First-principles data

tetragonal RuAuBe2 [P4/mmm, tetragonal] by r2SCAN => bulk elastic modulus 180 GPa
Sr3Cu2Sc2O5S2 [I4/mmm] by r2SCAN => bulk elastic modulus 100 GPa
tetragonal Cd2SnSe4 [I-4, tetragonal] by r²SCAN+rVV10 => bulk elastic modulus 35 GPa
monoclinic Ce4OsIr [C2/c, monoclinic] by r²SCAN+rVV10 => bulk elastic modulus 46 GPa
LaCuS2 [P21/c] by r2SCAN => bulk elastic modulus 71 GPa
orthorhombic Co3Al2B2 [Cmmm, orthorhombic] by r2SCAN => bulk elastic modulus 205 GPa
Ga3AlSb4 [P-43m] by r2SCAN => bulk elastic modulus 54 GPa
Cu7Ge3 [C2/m] by r2SCAN => bulk elastic modulus 134 GPa
MoPt2-type VPt2 by r2SCAN => bulk elastic modulus 240 GPa
MnP-type palladium monogermanide by r2SCAN => bulk elastic modulus 137 GPa
monoclinic CsBaNbSe4 [P2_1/m, monoclinic] by r²SCAN+rVV10 => bulk elastic modulus 15 GPa
monoclinic CaLa2CoO6 [P2_1/c, monoclinic] by r2SCAN => bulk elastic modulus 151 GPa